First-principles data

formula & symmetry & system & functional & remark & result \\
\hline
SiFCH$_{3}$* → CH$_{3}$* + SiF* on Si-terminated tetragonal WSi$_{2}$(112) & - & - & harmonic transition-state theory on RPBE//rev-vdW-DF2 & the surface itself rearranges & log₁₀(k_−1/s⁻¹), reverse step, per site with θ = 1 for each reacting adsorbate, T = 300 °C 0.1 \\
cubic SiC & F-43m & sulfur at a substitutional carbon site at the extrinsic stacking fault on the (111) plane, q = 0 & r2SCAN meta-GGA & not checked against measurements; the charge may not stay on the guest & ΔE$_{seg}$ (site adjacent to the fault plane, nearest position, negative = segregation favored) 0.794 eV; minimum segregation energy among sites near the fault, negative if attractive 0.523 eV; Δγ per 1% of sites (dilute random solution estimate) 53.1 mJ/m² \\
a shorted capacitor of tetragonal (P4mm) PbTiO3 (001) between Pt(001) electrodes & - & 16 cation planes thick, ending in TiO2 below and PbO above, fcc Pt strained to fit the film, abrupt single-domain model, polarized away from the top interface & r2SCAN+rVV10 & the same calculation in HSE06 missed its lab check; a band edge is near the Fermi level in r2SCAN+rVV10, so carriers may spill into the film & electron injection barrier at the electrode from which the polarization points away 1.19 eV; Schottky barrier for electrons Φ$_{Bn}$ (P toward the contact) 0.09 eV; hole Schottky barrier height with polarization pointing away from the interface 0.81 eV; hole Schottky barrier height with polarization pointing toward the interface 1.90 eV \\
aqueous-phase oxidation of Si(OH)$_{3}$-H at the Si-H bond by the HO$_{2}$⁻ anion & - & 3 extra explicit H2O, [etchant] = 1 M, multistep oxidation pathway & ωB97M-V/C-PCM//B3LYP-D4 & this method missed its lab check; probably too high, as this functional overestimates saddles with a long O-O bond & activation free energy at 25 °C (largest rise from the reactants or any earlier minimum) 62.7 kJ mol⁻¹; lg(k/s⁻¹) per bond from Eyring theory at 25 °C and c(etchant) = 1 mol/L 1.8 \\
tetragonal CoPdP & P4/nmm & crystal structure from r2SCAN & r2SCAN + Boltzmann transport with a constant mean free path & not checked against measurements & Δρ$_{⊥}$/ρ$_{0}$ (orbital, averaged over three axes, Bλ = 100 T·nm) 2.2 %; Δρ$_{⊥}$/ρ$_{0}$ (orbital, averaged over three axes, Bλ = 1000 T·nm) 74 %; longitudinal orbital MR ratio [ρ(B) − ρ(0)]/ρ(0) at Bℓ = 100 T nm, three-axis mean 1.8 %; longitudinal orbital MR ratio [ρ(B) − ρ(0)]/ρ(0) at Bℓ = 1000 T nm, three-axis mean 49 % \\
bare TiN(100) surface & - & reaction MoOF4 → MoOF3* + F* at a full inhibitor layer of acetylacetone (enol) (bound by Hacac → C5H7O2* + ½ H2; 3.4 per nm²), slab cell with a surface area of 1.78 nm² & r2SCAN+rVV10 & not checked against measurements; its electronic state is in doubt; the adsorbed precursor is ionized, so this holds only at about one per cell & activation barrier from the adsorbed state 1.45 eV \\
bare amorphous InGaZnO4 & - & surface Ga atom (bonded to 3 O, and to F of the adsorbate; 1.6 Å below the adsorbate-free surface's top heavy atom) beside reacted F2 (split into F (on Ga and Zn) and F (on Zn)), coverage 0.86 per nm² & r2SCAN on r2SCAN+rVV10 geometries & one small patch, and a learned potential made the glass; other products may be lower & ground-state q$_{Bader}$(Ga) 1.91 e; Q$_{Bader}$ of Ga (final state, incl. core-hole charge) 2.31 e \\
orthorhombic ZrAl & Cmcm & hop of a host Zr atom into an adjacent Zr vacancy, jump distance 3.36 Å, fractional displacement (0.5, -0.18, 0.5) & RPBE & not checked against measurements & activation barrier for the jump 1.42 eV \\
beta-Mn-type Mo$_{3}$Re$_{2}$C & - & crystal structure from r2SCAN & LAK + Boltzmann transport with a constant mean free path & the same calculation in r2SCAN missed its lab check & apparent carrier density 1/(e·abs(⟨R$_{H}$⟩)) at 295 K 28.1 ×10²² cm⁻³; μ$_{H}$/λ at 295 K (mean free path λ in nm) 0.115 cm²/Vs \\
orthorhombic NiSi & Pnma & indium substitutional on silicon (InSi) & PBEsol + defect scattering theory & not checked against measurements & Δρ$_{0}$,avg/c in the dilute limit 3.28 μΩ cm per at.% \\
thermal ALD of IrSi on Si-terminated IrSi(011) (b < a < c setting) using CpIr(C2H4)2 followed by SiH$_{3}$Cl & - & doses: 10 Pa for 2 s then 100 Pa for 10 s, with 5 s purges & a mean-field microkinetic model on RPBE//rev-vdW-DF2 (worse than guessing on published processes) & this model missed its lab check; growth from the precursor alone may be false; the model has no sink for the precursor's carbon, so any that stays limits growth; some by-products' volatility is assumed; no growth of IrSi; that may be false, as this functional puts deposition too far uphill & net number of Ir atoms deposited per unit area per cycle at 300 °C 0.00 atoms/nm²; net number of Si atoms deposited per unit area per cycle at 300 °C 0.00 atoms/nm²; net number of Ir atoms deposited per unit area per cycle at 400 °C 0.00 atoms/nm²; net number of Si atoms deposited per unit area per cycle at 400 °C 0.00 atoms/nm² \\
a-HfO$_{2}$ slab with 6.7 surface OH per nm² & - & reaction [C5H7O2]* + HfCp(NMe2)3 → NMe2* + [C5H7O2]Hf(C5H5)(NMe2)2* (HfCp(NMe2)3 = (cyclopentadienyl)tris(dimethylamido)hafnium) at a full inhibitor layer of acetylacetone (enol) (bound by Hacac + OH* → C5H7O2* + H2O; 3.3 per nm²), less one molecule per cell,, 1.19 nm² supercell, gas pressure 10 Pa & transition-state theory on HSE06-D3(BJ)//r2SCAN+rVV10 & not checked against measurements; a higher saddle may lie on the way; from a constrained structure, not a true saddle; one patch of a glass that a learned potential made; with estimated vibrations & log10 k$_{fwd}$ (k$_{fwd}$ in s⁻¹, adsorbed reactant) at 250 °C -14.9 \\
MnP-type PdGe & Pnma & r2SCAN structure, axes b < a < c & r2SCAN+SOC + Boltzmann transport with a constant mean free path & not checked against measurements & Δρ$_{⊥}$/ρ$_{0}$ (orbital, averaged over three axes, Bλ = 100 T·nm) 1.5 %; Δρ$_{⊥}$/ρ$_{0}$ (orbital, averaged over three axes, Bλ = 1000 T·nm) 36 %; longitudinal orbital MR ratio [ρ(B) − ρ(0)]/ρ(0) at Bℓ = 100 T nm, three-axis mean 0.51 %; longitudinal orbital MR ratio [ρ(B) − ρ(0)]/ρ(0) at Bℓ = 1000 T nm, three-axis mean 9.6 % \\
AbA CbC-stacked heterobilayer of Janus H-WSTe (Te-W-S from bottom to top) on MoSe$_{2}$ & - & site letters run upward, cations lowercase and anions uppercase, layers constrained to equal in-plane lattice constants & rev-vdW-DF2 & not checked against measurements & electrostatic potential of the top vacuum region relative to the bottom one -1214.0 mV; in-plane rigid-layer mode frequency 8.5 cm⁻¹; out-of-plane rigid-layer mode frequency 25.1 cm⁻¹ \\
dissociative (e,2e) ionization of gas-phase Si(SiH$_{3}$)$_{2}$ to SiH$_{3}$⁺ and neutral Si(SiH$_{3}$) & - & - & CCSD(T)//ωB97X-D3(BJ) & not checked against measurements & 0 K thermochemical threshold energy 10.75 eV \\
orthorhombic TiSi & Pnma & (111) surface plane, outer planes as cut: Si/Si/Ti/Si at depths of 0.0/0.3/1.0/1.1 Å, axes: 6.5 × 3.6 × 5.0 Å & rev-vdW-DF2 & not checked against measurements & surface energy (at mid-range chemical potentials) 2.01 J m-2; surface energy (Si-poor limit) 2.09 J m-2; surface energy (Si-rich limit) 1.93 J m-2 \\
an isolated pair of neutral Kr atoms & - & lowest electronic state found, head-on collision, by centre-of-mass energy & scalar-relativistic r2SCAN & this method missed its lab check on noble gases' repulsion below 80 eV & r$_{min}$ at 1 eV 2.677 Å; r$_{min}$ at 3 eV 2.341 Å; r$_{min}$ at 10 eV 1.946 Å; r$_{min}$ at 30 eV 1.564 Å; r$_{min}$ at 100 eV 1.171 Å; r$_{min}$ at 300 eV 0.875 Å \\
a-InGaO (In:Ga = 3:1) & - & O atom (bonded to 3 In and 1 Ga; 3.53 Å from the defect) at an O vacancy (charge 0; the missing O was bonded to 3 In and 1 Ga; nearest metals Ga at 1.6 Å, In at 1.9 Å, In at 2.4 Å, In at 2.5 Å and In at 3.7 Å) & LAK on r2SCAN geometries & such values missed their lab check; a learned potential made the glass & ¹⁷O C_Q 1.94 MHz \\
wet-etch reaction in which aqueous OH⁻ breaks the Si-Si bond of silicon modeled as a SiH$_{2}$F-SiH$_{3}$ cluster & - & associative attack at 1 molar etchant, with 3 more water molecules included explicitly & LC-ωPBE-D3(BJ)/SMD//B3LYP-D4 & this method missed its lab check & ΔG of the reactant complex vs. separated reactants (25 °C) 40.5 kJ mol⁻¹; relative free energy ΔG of the adduct IM1 at 25 °C (separated reactants taken as zero) -17.2 kJ mol⁻¹; ΔG(separated reactants → TS2) for Si–Si bond cleavage at 25 °C 15.2 kJ mol⁻¹; ΔG(separated reactants → Int2) at 25 °C, with the bond cleaved and a new substituent on the central atom 10.4 kJ mol⁻¹; ΔG of the product complex vs. separated reactants (25 °C) -107.3 kJ mol⁻¹ \\
MoF$_{6}$ adsorbed on Mo(110) with an B precoverage of 23.2 nm⁻² & - & lateral cell area: 1.12 nm² & r2SCAN+rVV10//rev-vdW-DF2 & the same calculation in rev-vdW-DF2 missed its lab check on clean surfaces & ΔE$_{ads}$ (negative for stable adsorption) -0.44 eV \\
gas-phase dissociative electron attachment e⁻ + ZnEt(nBu) → Zn(nBu)⁻ + C2H5 & - & - & ωB97M-V//ωB97X-D3(BJ) & not checked against measurements & 0 K thermochemical threshold energy 2.06 eV \\
elementary step N$_{2}$O* + * → N$_{2}$* + O* on Ru(0001) & - & - & rev-vdW-DF2 & this method missed its lab check & activation energy from the adsorbed reactant 0.04 eV; apparent activation barrier, referenced to the gas-phase reactant -1.21 eV \\
clean Mo(110) vs. amorphous SiO$_{2}$ with 4.1 OH/nm² & - & initial uptake of TaCl5 after the inhibitor (dimethylamino)trimethylsilane (100 Pa; a layer with a one-molecule gap in each cell wherever it stays), gas-phase precursor at a pressure of 10 Pa & transition-state theory on rev-vdW-DF2//r2SCAN+rVV10 (no better than guessing on published processes) & this method missed its lab check on sticking probabilities; first steps on ideal surfaces, not a film's selectivity; one patch of a glass that a learned potential made; the slab has a lower form; this approach missed its lab check on selectivity; uptake on Mo(110) may be too high & log10(R_Mo(110)/R_SiO$_{2}$) for uptake at 250 °C 6.1 \\
VN & P-6m2 & neutral N vacancy & r2SCAN meta-GGA & not checked against measurements & E$_{f}$ (N$_{2}$ reference) 3.87 eV \\